DFT results

According to DFT (PBEsol), FeCo$_{3}$Cu$_{2}$ in P2/m has an enthalpy of formation of 0.14 eV/atom.